Simulation summary

At the DFT (r2SCAN) level, Er1 Zn3 (space group Pnma, orthorhombic) shows a density of states at the Fermi energy of 0.40 per eV per atom. At the DFT (r2SCAN) level, Ag2 Ca4 Pt1 (space group R-3m, rhombohedral) shows a density of states at the Fermi energy of 0.54 per eV per atom. According to DFT (r2SCAN), Fe4 Ni3 (space group P-1, triclinic) has a density of states at the Fermi energy of 0.69 per eV per atom. At the DFT (r2SCAN) level, As2 Pd7 Zn1 (space group I4/mmm, tetragonal) shows a density of states at the Fermi energy of 0.35 per eV per atom. According to r2SCAN+rVV10, In3Te (space group Imm2) has a density of states at the Fermi energy of 0.31 per eV per atom. At the DFT (r2SCAN) level, Mn2FeRh3 (space group P4/mmm) shows a density of states at the Fermi energy of 0.64 per eV per atom. According to DFT (r2SCAN), In5 Ti3 (space group P2_1/m, monoclinic) has a density of states at the Fermi energy of 0.54 per eV per atom. At the DFT (r2SCAN) level, La1 Sr1 Zn2 (space group P4/mmm, tetragonal) shows a density of states at the Fermi energy of 0.66 per eV per atom. At the DFT (r2SCAN) level, B11 ZrAg shows a density of states at the Fermi energy of 0.55 per eV per atom. According to DFT (r2SCAN), Cu3 Sr3 Zn1 (space group Cmcm, orthorhombic) has a density of states at the Fermi energy of 0.43 per eV per atom. According to DFT (r2SCAN), In2 La2 Mg15 (space group R-3m, rhombohedral) has a density of states at the Fermi energy of 0.30 per eV per atom. At the DFT (r2SCAN) level, As2 Ca1 La1 Pt2 (space group P-3m1, trigonal) shows a density of states at the Fermi energy of 0.22 per eV per atom. At the DFT (r2SCAN) level, Ru2 Si2 Zn1 (space group P4/mbm, tetragonal) shows a density of states at the Fermi energy of 0.36 per eV per atom. According to DFT (r2SCAN), Ca3Mg4Ag4 (space group Immm) has a density of states at the Fermi energy of 0.49 per eV per atom. According to DFT (r2SCAN), Sn2 V1 (space group Fddd, orthorhombic) has a density of states at the Fermi energy of 0.47 per eV per atom. According to DFT (r2SCAN), Ag1 La1 Si2 (space group P2_1/m, monoclinic) has a density of states at the Fermi energy of 0.33 per eV per atom.